First-principles data

Formula  System  Theory  Remark  Fermi contact coupling A_iso of ¹⁷O [MHz]  Smallest-magnitude principal value of the ¹⁷O hyperfine tensor [MHz]  Intermediate-magnitude ¹⁷O A-tensor principal component [MHz]  Largest-magnitude ¹⁷O A-tensor principal component [MHz]
am-InGaZnO4  O atom (neighbours Ga at 1.86 Å (which has 4 O), Ga at 1.96 Å (5 O), Zn at 2.09 Å (4 O), In at 2.61 Å (5 O); 3.42 Å from the defect) at an O vacancy holding two H (charge +1; as H2; the missing O was bonded to 2 In and 1 Ga; nearest metals In at 2.1 Å, Ga at 2.3 Å, In at 3.0 Å, Ga at 3.7 Å and Ga at 3.8 Å)  HSE06 on r2SCAN geometries  not checked against measurements; a learned potential made the glass; it may ionize in a larger cell; this form is never the stable one in HSE06  -74.6  -68.4  -68.5  -86.7